transition-state theory on rev-vdW-DF2//r2SCAN+rVV10 (no better than guessing on published processes) gives the initial uptake of bis(ethylbenzene)molybdenum with no inhibitor on bare Mo(110) versus amorphous HfO2 with 6.7 OH per nm² (precursor at 10 Pa) (remark: this method missed its lab check on sticking probabilities; first steps on ideal surfaces, not a film's selectivity; one patch of a glass that a learned potential made; the limits are for a further step that takes 1 s or no time; this approach missed its lab check on selectivity; uptake on HfO2 may be too low; uptake on Mo(110) may be too high) a lower limit of log10 r_uptake(Mo(110)) − log10 r_uptake(HfO2) at 150 °C of 10.9, a lower limit of log10 r_uptake(Mo(110)) − log10 r_uptake(HfO2) at 250 °C of 10.0, a lower limit of log10 r_uptake(Mo(110)) − log10 r_uptake(HfO2) at 350 °C of 9.3, an upper estimate of log10 of the uptake rate on Mo(110) relative to HfO2 at 150 °C of 12.6, an upper estimate of log10 of the uptake rate on Mo(110) relative to HfO2 at 250 °C of 14.0 and an upper estimate of log10 of the uptake rate on Mo(110) relative to HfO2 at 350 °C of 14.9.